r2SCAN+U predicts that rhombohedral CaCo(SeO4)2 in R-3, #148 has a mean Bader basin volume V_Bader of Ca of 13.4 Å3, a mean Bader basin volume V_Bader of Co of 9.1 Å3, a mean Bader basin volume V_Bader of Se of 8.0 Å3 and a mean Bader basin volume V_Bader of O of 13.5 Å3.

r2SCAN predicts that monoclinic CuZnF5 in C2/c, #15 has a mean Bader basin volume V_Bader of Cu of 7.0 Å3, a mean Bader basin volume V_Bader of Zn of 8.6 Å3 and a mean Bader basin volume V_Bader of F of 13.3 Å3.